First-principles data

With r2SCAN+U, we obtain for the (011̄) facet of triclinic ordered BaSr₀.₁₂₅Ca₀.₈₇₅MoF₇ [P1] a surface formation energy of 0.53 J/m2.